First-principles data

MgCdCo2Ni2In2 in P-4m2, at 6 GPa / PBEsol / density of states within about 0.2 eV of the Fermi level: 0.642 states/eV per atom / spin polarisation near the Fermi level: 8.36 % / largest spin moment on one atom: 0.311 μB
cubic Re7Fe in Fm-3m, No. 225, on the lattice of Mn7Fe / HSE06 / density of states within about 0.2 eV of the Fermi level: 0.436 states/eV per atom / largest spin moment on one atom: 0.001 μB
orthorhombic PtTeSe in Pmn2_1, No. 31 / PBEsol / density of states within about 0.2 eV of the Fermi level: 0.607 states/eV per atom
tetragonal ZrPt6Ag in P4/mmm, No. 123, -1.2% biaxial strain in the (001) plane / r2SCAN / density of states within about 0.2 eV of the Fermi level: 0.795 states/eV per atom / energy relative to the unstrained cell: 3.800 meV/atom / mean in-plane stress, positive in tension: -3.340 GPa
hexagonal MgScAu in P-62m, No. 189 / PBEsol / density of states within about 0.2 eV of the Fermi level: 0.897 states/eV per atom
tetragonal Sr6AgIn in I4/mmm, No. 139, -1.5% uniaxial strain along [110] / AM05 / density of states within about 0.2 eV of the Fermi level: 0.954 states/eV per atom
trigonal CaScZn2Ge2 in P-3m1, No. 164, on the lattice of CaScCu2Ge2 / AM05 / density of states within about 0.2 eV of the Fermi level: 0.377 states/eV per atom
SrIrNi in Imma, +1.6% uniaxial strain along [100] / PBEsol / density of states within about 0.2 eV of the Fermi level: 0.755 states/eV per atom / energy relative to the unstrained cell: 2.322 meV/atom / uniaxial stress, positive in tension: 2.278 GPa